Computed values

Task: estimate the HSE12s result for ordered AgIn2.5Al0.5 (I4/mmm).
Answer: average DOS within approximately ±0.2 eV of the Fermi level 0.418 states/eV per atom

Q: What does HSE06 give for LaPbSbO6 (P312) ((11-20) biaxial strain, ε = +2%)?
A: The theoretical band gap Eg is 3.64 eV.